When the neutral point defect V_{P} (next to 3 Al and 1 In) in triclinic InAlPAs (P1) (supercell size: 32 atoms, reference: pure elements) is calculated with DFT (PBEsol), the formation energy E_f is 3.64 eV. We ran WC on the point defect Sr_{Ca} (3-fold site) in triclinic Ca₅Au₂ (P1̄) (on 1 of 20 sublattice sites) (remark: doubtful: it includes the strain energy of another functional's geometry) and found that its ΔE_sub is 0.09 eV. When the neutral point defect Pᵢ in rhombohedral InGa₄P₂Sb₃ (R3m) (supercell size: 30 atoms, reference: pure elements) is calculated with MS0 (remark: doubtful: it includes the strain energy of another functional's geometry), the formation energy E_f is 2.99 eV. We ran HSE12s on the point defect Nb_{Ti} in trigonal TiMoSi₃C₅ (P3m1) (on 1 of 4 sublattice sites) and found that its N(E) within ~0.4 eV of EF is 0.252 states/eV per atom.